First-principles data

According to RPBE on r²SCAN geometries, migration of the Mn interstitial in hexagonal Ta2AlC in P6_3/mmc has a magnetic moment of Mn (at the transition state) of 2.34 μB.